- V2W2CN3 (Fmm2), P atom occupying a N lattice site (next to 4 V and 2 W), 1/9 substitution: r²SCAN density of states within about 0.4 eV of the Fermi level 0.267 states/eV per atom